Calculated properties

Within DFT (PBEsol), BiLiSr [I4$_{1}$md] (remark: without LO-TO splitting) is found to have a highest zone-center phonon frequency of 387 cm⁻¹.
In$_{6}$SSe$_{2}$Te$_{3}$ [P1] was studied in optB86b-vdW (remark: doubtful: it includes the strain energy of another functional's geometry), where its energy of mixing from In2TeSe and In2TeS in the Cm structure equals -0.172 meV/atom.
Within PET-OMat-S (machine-learned potential), C$_{5}$Si$_{4}$Ta [Cm] is found to have a shear modulus (Hill average) of 47.68 GPa, a Young's modulus (Hill average) of 129.8 GPa, a Poisson's ratio (Hill average) of 0.361, a longitudinal speed of sound in a polycrystal of 6.458 km/s, a transverse speed of sound in a polycrystal of 3.012 km/s and an elastic Debye temperature of 451.8 K.
Within DFT (r2SCAN), F$_{6}$MoV [R$\bar{3}$] (+2.25% uniaxial strain along [11-20], other dimensions held) is found to have a lowest optical phonon at the zone centre (negative if imaginary) of 118.8 cm⁻¹.
Within DSH, InAl2P3 [I-4m2] (+3% uniaxial strain along [001]) is found to have a theoretical band gap of 2.24 eV.
Pt$_{2}$ScZn$_{3}$ [P6/mmm] was studied in hybrid DFT (HSE06), where its formation energy equals -0.77 eV per atom.
C$_{3}$PtSi$_{3}$Sn [Pm] was studied in PET-OMAD-S (machine-learned potential), where its lowest optical phonon at the zone centre (negative if imaginary) equals 80.30 cm⁻¹.
Within r²SCAN+rVV10, SrPbHf2O6 [Imm2] is found to have a hole mass (harmonic mean over directions) of 1.793 m_e.
Ga$_{3}$InP$_{3}$Sb [R3m] (+0.5% biaxial strain in the (0001) plane) was studied in r²SCANh, where its theoretical band gap equals 0.47 eV.
Cd$_{2}$MgS$_{2}$Te [Imm2] was studied in PET-OMat-S+D3(BJ) (machine-learned potential), where its formation energy equals -0.77 eV per atom.
Within hybrid DFT (HSE06), Si$_{4}$W$_{3}$ [I4/mmm] is found to have a bulk modulus of 255 GPa.
kesterite Ag$_{2}$S$_{4}$SnZn was studied in SOGGA, where its theoretical smallest direct gap equals 0.478 eV.
AsIn$_{4}$N$_{2}$P [P$\bar{4}$2m] was studied in HISS, where its theoretical band gap equals 0.00 eV.
Ag$_{2}$Hf [P4/nmm] was studied in DFT (PBEsol) (remark: without LO-TO splitting), where its highest zone-center phonon frequency equals 170 cm⁻¹.
Within DFT (PBEsol), AlB$_{2}$GaN$_{4}$ [Cm] is found to have a lowest optical phonon at the zone centre (negative if imaginary) of 191.8 cm⁻¹, a mean electronic relative permittivity of 5.173 and a long-wavelength refractive index (mean over directions) of 2.275.
Within MACE-MPA-0 (machine-learned potential), CsLi$_{2}$NaS$_{4}$Sn$_{2}$ [Cm] is found to have a shear modulus (Hill average) of 4.24 GPa, a Young's modulus (Hill average) of 11.59 GPa, a Poisson's ratio (Hill average) of 0.366, a longitudinal speed of sound in a polycrystal of 2.563 km/s, a transverse speed of sound in a polycrystal of 1.179 km/s and an elastic Debye temperature of 128.6 K.
BaCdO2 [R-3m] was studied in DFT (r2SCAN), where its lowest optical phonon at the zone centre (negative if imaginary) equals 73.58 cm⁻¹, its mean electronic relative permittivity equals 4.720, its long-wavelength refractive index (mean over directions) equals 2.172 and its birefringence (extraordinary less ordinary index) equals -0.081.
Within DFT (PBEsol), Mg$_{6}$S$_{2}$SeTe$_{3}$ [P1] (remark: doubtful) is found to have a hole mass (harmonic mean over directions) of 0.665 m_e.
Ga2Sb4N3As3 [Pmm2] was studied in PET-OMAD-S (machine-learned potential), where its lowest optical phonon at the zone centre (negative if imaginary) equals -293.2 cm⁻¹.
KPt$_{2}$Se$_{3}$ [R$\bar{3}$m] (on the lattice of RbPt2Se3) was studied in DFT (LDA), where its theoretical smallest direct gap equals 0.878 eV.
Within HISS, BaO$_{6}$V$_{2}$ [Pbam] (on the lattice of BaNb2O6) is found to have a lowest optical phonon at the zone centre (negative if imaginary) of -498.8 cm⁻¹.
Within DFT (PBEsol), InZnZr$_{2}$ [P4/mmm] is found to have a bulk modulus of 107 GPa.
PbSiGe4 [Cc] was studied in DFT (r2SCAN), where its density equals 5.860 g/cm³, its mean distance to the nearest neighbour equals 2.461 Å, its lattice constant a equals 7.136 Å, its lattice constant b equals 12.41 Å, its lattice constant c equals 7.119 Å and its β of the conventional cell equals 109.1 °.
HfSSe$_{3}$Sn [P3m1] was studied in r²SCAN+D3(BJ), where its lowest optical phonon at the zone centre (negative if imaginary) equals 21.99 cm⁻¹.